Calculated properties

Q: What does PET-MAD-S 1.6 (machine-learned potential) give for a neutral Ti monovacancy (V_Ti) in ordered Zr0.5Ti0.5Si in P2_1/m, #11 (32-atom cell, from the pure elements)?
A: The energy of formation is 3.16 eV.

Q: What does PET-OMat-S+D3(BJ) (machine-learned potential) give for Pb substituting for In (5-fold site) in In2O3 in R3m (1 in 14)?
A: The substitution energy E_sub is 2.15 eV.

Q: What does PET-OMat-S (machine-learned potential) give for ZnCd2S3 in Cmc2_1, #36?
A: The mean atomic volume is 24.0 Å³ per atom.

Q: What does r2SCAN give for the (010) surface of Ta2WMoSi8 in Cmm2 (12.0 Å film)?
A: The density of states within about 0.2 eV of the Fermi energy is 0.397 states/eV per atom.

Q: What does LDA (VWN) give for a sheet of 1T-TaSe2 in P-3m1 (2 layers)?
A: The density of states within about 0.2 eV of the Fermi energy is 0.537 states/eV per atom.

Task: estimate the PBE result for ordered In0.2Ga0.4Al0.4Sb(11-20) in R3m, #160 (6.7 Å film).
Answer: electron affinity (EA) 4.56 eV

Task: estimate the r2SCAN result for P-site O (O_P) in NbAsP in C2/m, #12 (1 in 12).
Answer: density of states within about 0.4 eV of the Fermi energy 0.173 states/eV per atom

Q: What does PBE give for LiAg2(0001) in P-3m1, #164 (13.7 Å film)?
A: The surface energy per unit area is 0.57 J/m2.